DFT results

bare (10-10) surface of wurtzite ZnO, top Zn atom (originally bonded to 3 O) carrying 1 OiPr (the surface has 1 H on its O atoms), simulation cell with a 1.34 nm² cross-section parallel to the surface by r2SCAN+rVV10 -> q<sub>Bader</sub>(Zn) 1.31 e, total ligand charge from Bader analysis -0.64 e, outward displacement of the Zn atom 0.42 Å, shortest zinc–surface bond length 1.91 Å, remaining back-bond count of the Zn atom to the surface 3